H2MnAsO5 (C2/c, #15)
functional: r2SCAN
remark: not the ground state
largest local magnetic moment (spin contribution): 3.450 μ_B